First-principles data

When the reaction Zr* + F* + C2H6(g) → Zr(C2H5)* + HF(g) at a top Zr atom (originally bonded to 6 F) on amorphous ZrF4 (1.39 nm² cell) is calculated with r2SCAN+rVV10 (remark: not checked against measurements; one site of one small amorphous model), the reaction energy of the ligand's uptake is 2.32 eV.
We ran HSE06-D3(BJ)//r2SCAN+rVV10 on the reaction Al(N2H4)* + N2H4(g) → Al(N2H4)2* at a top Al atom (originally bonded to 5 F) on 5-fold site of α-AlF3(01-12) (A = 1.92 nm² per surface cell) (remark: not checked against measurements; a state may be metastable) and found that its reaction energy of the ligand's uptake is -0.64 eV.